Simulation summary

Task: estimate the HSE result for a V_As centre in the near-interface region of Al2O3 on cation-terminated In0.5Ga0.5As(001) (d = 4.9 Å from interface 1 on the In0.5Ga0.5As side, upper In0.5Ga0.5As (001) face with cation termination contacting Al2O3, 2×Ga + 2×In coordination) (remark: one site in one model; this method missed its lab check).
Answer: isotropic part of the 69Ga hyperfine tensor at the atom with the largest spin, charge state -2 839.5 MHz